First-principles data

compound  space group  system  functional  Ir isomer shift δ (vs. Ir metal) [mm/s]
La2IrPt3Sb4  P-4m2  193Ir Mössbauer spectrum  DFT (r2SCAN)  -1.03
La$_{4}$IrPtAg$_{2}$  P2/m  193Ir nuclear gamma resonance (NGR) spectrum  DFT (r2SCAN)  3.67
Ca2CoIr3  R-3m  193Ir Mössbauer spectrum  DFT (r2SCAN)  1.46
LaYIr$_{2}$Al  Imm2  193Ir nuclear gamma resonance (NGR) spectrum  DFT (r2SCAN)  1.39
La8RuIrPd2  P2/m  193Ir Mössbauer spectrum  DFT (r2SCAN)  3.47
LaIr$_{2}$Zn$_{4}$  P4$_{2}$/mnm  193Ir nuclear gamma resonance (NGR) spectrum  DFT (r2SCAN)  0.88
CeIrH6  R-3m  193Ir Mössbauer spectrum  DFT (r2SCAN)  0.82
SrIrTeO6  P312  193Ir Mössbauer spectrum  DFT (r2SCAN)  -0.96
MgRhIr$_{2}$  Imm2  193Ir nuclear gamma resonance (NGR) spectrum  DFT (r2SCAN)  0.39
IrZn5  Cmmm  193Ir Mössbauer spectrum  DFT (r2SCAN)  -0.92
La$_{2}$IrAuGa  P2$_{1}$/m  193Ir nuclear gamma resonance (NGR) spectrum  DFT (r2SCAN)  2.00
YTaIr  Imma  193Ir Mössbauer spectrum  DFT (r2SCAN)  1.45